- Rh3SbTe2 (10-10) [P6_3/mmc]: r²SCAN (remark: on (10−10), nearest to Rh) r2SCAN E_act for surface dissociation of H2 (gas-phase initial state) 0.14 eV
- SrCa2O3 [P-3m1]: HSE minimum direct CB1–CB2 splitting near the CBM (HSE06, up to 5 eV) 2.11 eV
- BaAc2Al2TiO9 [P3m1]: r²SCAN E_form -3.52 eV atom⁻¹
- InVO4 [Pnma]: HSE calculated min. direct gap 4.77 eV
- GdAl31O48 [P1]: r²SCAN (remark: the magnetic order is undecided) magnetization M 0.09 Bohr magnetons per atom
- InGa7O11F2 [C2/m]: r²SCAN E_form -2.11 eV atom⁻¹
- Ti2Co5Al3 [R-3m]: r²SCAN calculated density 6.46 g cm⁻³, energy relative to the most stable decomposition products 13 meV per atom, crystal binding energy relative to isolated atoms 4.96 eV atom⁻¹, electronic density of states at the Fermi level N(E_F) 0.25 per eV per atom
- Be2Si2C3 [P4_2/nmc]: G0W0 from r2SCAN calculated min. direct gap (G0W0, incl. SOC) 2.08 eV, calculated minimum direct gap minus fundamental gap from G0W0 with spin-orbit coupling 0.15 eV